First-principles data

When ordered Ge$_{0.1}$Si$_{0.9}$ (space group Cm, #8) is calculated with DFT-PBE, the ⟨d$_{NN}$⟩ (Ge site, 4-fold coordination) is 2.419 Å. We ran r2SCAN+rVV10 on BaHfO$_7$Ti$_2$ (space group Imma, #74) (at 8 gigapascals) and found that its volume per atom is 12 Å^3/atom. We ran WC on PtSe$_2$Te$_2$Ti (space group P-3m1, #164) (at 1 gigapascals) and found that its magnetization M is 0.0 Bohr magnetons per atom. We ran DFT (LDA) on rock-salt SrTe (+2.4% uniaxial strain parallel to [001]) and found that its energy relative to the unstrained structure is 5.224 meV atom⁻¹ and its axial stress under uniaxial loading (tensile positive) is 1.961 GPa.